DFT results

With DFT-LDA, we obtain for the tetragonal AgNiPt₄(110) surface (P4/mmm, #123) (thickness t = 5.8 Å) (remark: doubtful: it includes the strain energy of another functional's geometry) a surface energy of 2.62 J/m².
With PET-OMat-S (machine-learned potential), we obtain for the (110) surface of TiPd2In (Fm-3m) (6.7 Å film) a surface energy of 1.21 J/m².
Calculations on the (11-20) surface of Mn2Fe5Co (P3m1) (4.9 Å film) with MEAM (force field) (remark: doubtful: the cells may differ in a second way, such as a distortion that only some of them made, so their differences needn't come from the stated change) yield a surface energy of 2.12 J/m².
With HSE06 hybrid DFT, we obtain for the tetragonal ordered ScSe₀.₈S₀.₂(110) surface (I4/m, #87) (thickness t = 12.0 Å) (remark: doubtful: it includes the strain energy of another functional's geometry) a surface energy of 0.67 J/m².
Calculations on the tetragonal Ag₄Ti(100) surface (I4/m, #87) (thickness t = 16.1 Å) with HSEsol (remark: doubtful: it includes the strain energy of another functional's geometry) yield a surface energy of 1.78 J/m².
With r2SCAN meta-GGA, we obtain for the monoclinic rubidium metaphosphate(001) surface (P2₁/c, #14) (thickness t = 12.0 Å) a surface energy of 0.26 J/m².
With DFT (PBEsol), we obtain for the hexagonal lead telluride(112̄0) surface (P6₃/mmc, #194) (thickness t = 11.2 Å) a surface energy of 0.40 J/m².
Calculations on the rhombohedral LaNa₃Cl₆(112̄0) surface (R3̄, #148) (thickness t = 10.5 Å) with DFT (PBEsol) yield a surface energy of 0.28 J/m².
With r²SCAN+SOC, we obtain for the cubic lutetium polonide(110) surface (Fm3̄m, #225) (thickness t = 10.9 Å) (remark: doubtful: it includes the strain energy of another functional's geometry) a surface energy of 0.52 J/m².
Calculations on the tetragonal Ni₅Ti₃(110) surface (P4/mmm, #123) (thickness t = 6.5 Å) with DFT (PBEsol) yield a surface energy of 2.06 J/m².
Calculations on the hexagonal PdGdSb(101̄0) surface (P6₃mc, #186) (thickness t = 11.8 Å) with r2SCAN meta-GGA yield a surface energy of 1.24 J/m².
Calculations on the tetragonal ordered CdS₀.₂Se₀.₈(100) surface (I4̄, #82) (thickness t = 19.1 Å) with HSE06 hybrid DFT yield a surface energy of 0.62 J/m².
With PET-OMat-S (machine-learned potential), we obtain for the orthorhombic TaSi₂C₃(010) surface (Cmc2₁, #36) (thickness t = 8.5 Å) a surface energy of 2.05 J/m².
Calculations on the orthorhombic Ag₂CaSiSe₄(100) surface (I222, #23) (thickness t = 10.6 Å) with r2SCAN meta-GGA (remark: doubtful: the cells may differ in a second way, such as a distortion that only some of them made, so their differences needn't come from the stated change) yield a surface energy of 0.29 J/m².
With SevenNet-0 (machine-learned potential), we obtain for the tetragonal Co₈Rh(100) surface (I4/mmm, #139) (thickness t = 11.2 Å) a surface energy of 2.45 J/m².
With PET-OMat-S (machine-learned potential), we obtain for the tetragonal Zr₄CN₃(110) surface (P4/mmm, #123) (thickness t = 11.5 Å) a surface energy of 1.24 J/m².